hydroxylated α-Al₂O₃(0001) termination with 15.3 μ-OH/nm², Al atom (in C2H6AlO3; bonded to O and C, and to 3 O of the surface) of the adsorbed product of the step O-AlMe2* + O3 → O-AlMe(OOOMe)* (earlier: AlMe3 monomer binds at O-H and loses Me as CH4), coverage 0.73 per nm²
functional: r2SCAN on r2SCAN+rVV10 geometries
remark: the product may have lower forms
ground-state q_Bader(Al): 2.43 e
QTAIM charge of Al in the presence of the core hole, including the hole's charge: 2.73 e
extra electrons in the adsorbate's Bader volumes with the core hole relative to the ground state (overestimate of charge transfer): 0.28